DFT results

[r2SCAN] Au₁₀Zn₆Ga (No. 162): 5d orbital population per Au atom (occupied states) = 9.8, centre of gravity of the occupied Au 5d states with respect to the Fermi energy = -4.85 eV, 3d orbital population per Zn atom (occupied states) = 10, centre of gravity of the occupied Zn 3d states with respect to the Fermi energy = -7.80 eV, 4s orbital population per Ga atom (occupied states) = 1.5, centre of gravity of the occupied Ga 4s states with respect to the Fermi energy = -6.56 eV
[r2SCAN] Ba₂FeIr₃O₁₂ (No. 166): logarithmic volume derivative of the magnetic moment = 0.93, bulk modulus B = 123 GPa
[r2SCAN+rVV10] RuH₂Cl₆ (No. 15): energy above the convex hull = 32 meV/atom, cohesive energy (E_coh) = 2.83 eV per atom, ρ = 2.70 g/cc
[r2SCAN] ZnScAlS4 (Imma): B/G ratio = 2.14, longitudinal speed of sound = 6.57 km/s, transverse elastic wave velocity vt = 3.53 km/s, average acoustic velocity = 3.94 km/s, ΘD = 437 K, minimum phonon thermal conductivity = 1.1 W m⁻¹ K⁻¹
[r2SCAN] NaSr₃RhO₆ (No. 167): Sr 4d projected DOS at the Fermi level (states/eV per Sr atom) = 0.037, Rh 4d projected DOS at the Fermi level (states/eV per Rh atom) = 0.98, O 2p projected DOS at the Fermi level (states/eV per O atom) = 0.15
[r2SCAN] CaPd₂Sb₂ (No. 139): imaginary dielectric function ε2 (interband only) at 3 eV = 12, imaginary dielectric function ε2 (interband only) at 5 eV = 6.1
[r2SCAN] LaRhIrSnP (No. 129), 119Sn Mössbauer spectroscopy: isomer shift at Sn nuclei (CaSnO₃ or SnO₂ standard) = 1.58 mm/s, quadrupole splitting ΔEQ of Sn = 0.27 mm/s, zz component of the Sn electric-field-gradient tensor in its principal axis system = -3.31 ×10²¹ V/m², Sn quadrupolar asymmetry parameter ηQ = 0.00
[r2SCAN+rVV10] Rb₂VTe₂S (No. 2): enthalpy of formation = -1.07 eV per atom
[HSE06] C₁₆H₁₁AgN₄O₃ (No. 2): calculated minimum vertical gap between the valence and conduction bands = 2.41 eV, calculated band-gap energy (incl. SOC) = 2.40 eV
[r2SCAN] ordered IrGa₀.₂Al₀.₈ (No. 123): free-carrier plasma energy without interband screening = 4.28 eV, lowest principal unscreened plasma frequency = 4.13 eV, lowest volume plasmon energy Ep = 21.84 eV, solar absorptance αs (opaque) = 49 %, light transmittance τv of a 10 nm layer = 33 %, spectral extent of optical hyperbolicity = 0.00 eV
[r2SCAN] Zr₅AgGe₃ (No. 193): bulk resistivity times mean free path along the axis where the product is largest = 75.9 ×10⁻¹⁶ Ω m²
[r2SCAN] Ta₂PdAl₃ (No. 194): intraband plasma frequency = 2.96 eV, vF,rms = 4.23 ×10⁵ m/s, ρ·λ = 25.5 ×10⁻¹⁶ Ω m², minimum plasma frequency = 2.39 eV, maximum plasma frequency = 3.86 eV, electrical resistivity times electron mean free path (ρ·λ) for transport along the best axis = 15.9 ×10⁻¹⁶ Ω m²
[r2SCAN] La₂NbRh₄As₃ (No. 115): magnitude of the Nb quadrupole coupling constant = 13.5 MHz, highest Nb NQR frequency = 2.26 MHz
[r2SCAN+U] NaYbCu₂F₈ (No. 97): energy above the convex hull = 0.0 meV/atom, ρ = 5.48 g/cc, formation energy per atom including spin-orbit coupling = -2.860 eV per atom
[r2SCAN] Hf₄MnSb₂ (No. 140): Hf 5d projected DOS at the Fermi level (states/eV per Hf atom) = 0.71, Mn 3d projected DOS at the Fermi level (states/eV per Mn atom) = 0.53, Sb 5s projected DOS at the Fermi level (states/eV per Sb atom) = 0.007, Sb 5p projected DOS at the Fermi level (states/eV per Sb atom) = 0.075
[r2SCAN+rVV10] C14H20N2O3S (P-1): hole effective mass mh* at 13° from [001] = 11 m₀